Crystal & Space group & System & Method & Remark & Result \\
\hline
SrCu$_{7}$O$_{12}$ & Im$\bar{3}$, cubic & neutral missing O atom, 40-atom cell & HSEsol & - & density of states within about 0.4 eV of the Fermi level 0.249 states/eV per atom \\
SrRh$_{6}$As$_{4}$ & P$\bar{6}$m2, hexagonal & Si at the As position (9-fold site), 1 in 12 & r²SCAN & - & substitution energy -1.21 eV \\
Pb$_{3}$Sn$_{2}$S$_{3}$Se$_{2}$ & I4mm, tetragonal & - & PBEsol & - & volume 26.0 Å³/atom \\
W3MoSe7Te & Pm & neutral W vacancy (site 3 of 3), 24-atom cell & HISS+SOC & - & calculated widest gap near the Fermi level 0.232 eV; calculated gap between filled and empty levels 0.232 eV \\
YPd$_{2}$Ga & Pnma, orthorhombic & - & optPBE-vdW & doubtful: it includes the strain energy of another functional's geometry & formation energy -0.88 eV/atom \\
Zr$_{3}$C$_{2}$O & C2/m, monoclinic & - & r2SCAN+rVV10 & - & density of states within about 0.4 eV of the Fermi level 0.254 states/eV per atom \\
CdZn$_{3}$Se$_{2}$Te$_{2}$ & P3m1, trigonal & In at the Cd position, 1 in 4 & r²SCAN & - & calculated widest gap near the Fermi level 0.599 eV; calculated gap between filled and empty levels 0.000 eV \\
HfNi$_{6}$Si$_{6}$ & P6/mmm, hexagonal & - & HSE06 & - & density of states within about 0.4 eV of the Fermi level 0.328 states/eV per atom \\
ordered SnSe$_{1.5}$Te$_{0.5}$ & Pm, monoclinic & neutral Se antisite on the Te site, 24-atom cell & rVV10 & doubtful: it relaxed to a cell whose proportions differ from the given one's by over 8% & density of states within about 0.4 eV of the Fermi level 0.368 states/eV per atom \\
IrAgCu$_{6}$ & P4/mmm, tetragonal & Cd at the Ag position, 1 in 4 & PBEsol & - & substitution energy -0.18 eV \\
Rh$_{2}$PtNi & P4/mmm, tetragonal & Co at the Ni position, 1 in 8 & PBEsol & - & substitution energy -0.11 eV \\
Co2AgAl & P3m1 & - & r2SCAN+rVV10 & - & density of states within about 0.2 eV of the Fermi level 0.432 states/eV per atom; mean Fermi velocity 4.292 10⁵ m/s; spin polarisation near the Fermi level -34.96 %; largest spin moment on one atom 2.083 μB \\